| crystal | case | theory | remark | result |
|---|---|---|---|---|
| bare Mo(110) | C atom (bonded to 3 H and N; one of 2 alike) of intact adsorbed SiH3(NMe2), coverage 0.89 per nm² | r2SCAN ΔSCF on r2SCAN+rVV10 geometries | not checked against measurements; at best metastable, as a reacted form is lower | core-level C 1s binding-energy shift (relative to C bonded to 3 H and N in gaseous SiH3(NMe2), after adding the adsorbate-free surface's work function) -1.40 eV; initial-state part of the C 1s shift (relative to C bonded to 3 H and N in gaseous SiH3(NMe2), after adding the adsorbate-free surface's work function) 1.00 eV; final-state (screening) part of the C 1s shift (relative to C bonded to 3 H and N in gaseous SiH3(NMe2), after adding the adsorbate-free surface's work function) -2.40 eV |
| MeOH adsorbed on α-cristobalite SiO2(101) with 4.9 Si-H per nm² | molecularly adsorbed at 0.61 per nm² | r2SCAN+rVV10 | - | Q_Bader(adsorbate), net -0.01 e; vacuum-level change caused by the adsorbate -0.03 eV |
| baddeleyite-type hafnium oxide | carbon–yttrium complex (C_O–Y_Hf), charge 0, spin 1/2, on the O site with 3 Hf at a mean 2.08 Å, about C1 symmetry, nucleus: Y with 6 O at 2.16 to 2.35 Å and 1 C at 2.83 Å, part of the defect, 2.83 Å from the atom with the most spin | r2SCAN on HSE06 geometries | - | net spin within the atom's Voronoi cell 0.001 electrons |
| SiH3N(CH3)2/(CH3)3CN-covered tetragonal MoSi2(112) (Si-terminated, 2.4 (CH3)3CN/nm²) | surface cell area 1.65 nm² | rev-vdW-DF2 | this method missed its lab check on clean surfaces | chemisorption or physisorption energy (negative if bound) -0.38 eV |